| compound | case | functional | remark | result |
|---|---|---|---|---|
| free pair of neutral magnesium and zinc atoms | lowest state found, head-on (180° c.m. scattering), c.m. energies | scalar-relativistic LDA | not checked against measurements | r_min(E = 1000 eV) 0.4449 Å; r_min(E = 3000 eV) 0.2942 Å |
| free pair of neutral beryllium and manganese atoms | lowest state found, head-on (180° c.m. scattering), c.m. energies | scalar-relativistic CCSD(T) | not checked against measurements; less sure, as one determinant describes the pair poorly | r_min(E = 3 eV) 1.619 Å |
| isolated Y⁰–Y⁰ atom pair | lowest state found, head-on (180° c.m. scattering), c.m. energies | scalar-relativistic r²SCAN | not checked against measurements | r_min(E = 1000 eV) 0.644 Å; r_min(E = 3000 eV) 0.462 Å |
| free pair of neutral helium and technetium atoms | lowest state found, head-on (180° c.m. scattering), c.m. energies | scalar-relativistic Hartree-Fock | not checked against measurements | r_min(E = 1000 eV) 0.2658 Å; r_min(E = 3000 eV) 0.1492 Å |